Computed values

At the r2SCAN molecular dynamics level, one impact of a neutral 15 eV Ar atom on clean Si(100)-p(2×2) asymmetric-dimer surface after addition of 13.5 F/nm² (normally incident, offset 0.1 Å from the centre of the widest interatomic gap at the top, straight-line path 1.44 Å from the F 0.5 Å below the top and 0.89 Å from the Si 3.5 Å below the top, T<sub>s</sub> = 0 K) (remark: one trajectory, not a mean) shows a greatest depth of the Ar (below the host's highest atom, negative above it) of 1.81 Å, a closest approach of the projectile to any F atom of 1.93 Å, a closest approach of the projectile to any Si atom of 2.05 Å, a greatest recoil energy of any of the slab's Si atoms of 1.78 eV and a greatest recoil energy of any of the slab's F atoms of 2.24 eV.